Simulation summary

YNaGe2S4 (space group P2/m)
functional: DFT-HSE06
V/N: 21.1 A^3/atom

LiLuCl4 (space group I41/a), biaxial ε∥ = +1.2%, (100) plane
functional: MACE-MPA-0 (machine-learned potential)
E(ε) − E(0): 1.297 meV per atom
mean in-plane stress σ∥ (positive = tensile): 0.792 GPa

Al3PAs2 (space group P-3m1)
functional: vdW-DF
V/N: 19.0 A^3/atom

ordered Hf0.5Zr0.25Ti0.25O2 (space group C2/m), biaxial ε∥ = +1.5%, (001) plane
functional: DFT-HSE06
average electron effective mass: 1.07 mₑ

Au5Co (space group Cmmm)
functional: DFT-r2SCAN
total magnetic moment per atom: 0.32 μB per atom

TiMn2In (space group P4/mmm)
functional: WC
remark: doubtful
E_f: -0.03 eV per atom

TeAsBr (space group P21/m)
functional: vdW-DF-cx
average electron effective mass: 0.26 mₑ

MnTe (space group P4/nmm)
functional: DFT-HSE06
remark: not the ground state
density of states N(E) averaged over approximately EF ± 0.2 eV: 0.425 states/eV per atom
degree of spin polarisation around EF: -27.01 %
largest local magnetic moment (spin contribution): 4.037 μB
lab value: MnTe (NiAs type, P63/mmc): ordered moment = 5 μB (for Mn)